DFT results

SrCa$_5$ intermetallic (space group #12), (100) slab, t$_{film}$ = 13.0 Å / DFT (PBE) / surface formation energy 0.44 J/m2
BaCaF$_4$ (barium calcium fluoride) (space group #166), (11-20) slab, t$_{film}$ = 4.1 Å / DFT (PBEsol) / surface formation energy 0.34 J/m2
NiPt intermetallic (space group #166), (11-20) slab, t$_{film}$ = 9.4 Å / SevenNet-0 (machine-learned potential) / surface formation energy 1.98 J/m2
Nb$_2$SC MAX phase, (11-20) slab, t$_{film}$ = 4.9 Å / PET-MAD-S 1.6 (machine-learned potential) / surface formation energy 2.01 J/m2
L21 Co$_2$FeAl, (110) slab, t$_{film}$ = 6.0 Å / PET-OMat-S (machine-learned potential) / surface formation energy 2.31 J/m2
Ti$_4$O$_5$ (titanium oxide) (space group #87), (100) slab, t$_{film}$ = 13.3 Å / DFT-LDA (remark: doubtful: it includes the strain energy of another functional's geometry) / surface formation energy 1.89 J/m2
ScAlSb2 (space group R3m), (11-20) surface, 8.9 Å film / SCAN (remark: doubtful: it includes the strain energy of another functional's geometry) / surface formation energy 0.50 J/m2
Fe$_3$Ni$_2$ intermetallic (space group #12), (100) slab, t$_{film}$ = 11.6 Å / DFT (PBE) / surface formation energy 2.09 J/m2